Simulation summary

Ir₂CuB (P6₃/mmc), (101̄0) face
functional: DFT (r2SCAN)
surface energy: 2.07 J/m2

RbCuHfS₃ (Cmcm), (130) face
functional: DFT (r2SCAN)
surface energy: 0.44 J/m2

MgBeSi₂As₄ (I4̄), (100) face
functional: DFT (r2SCAN)
surface energy: 0.78 J/m2

HfAlSi (Cmcm), (131) face
functional: DFT (r2SCAN)
surface energy: 1.63 J/m2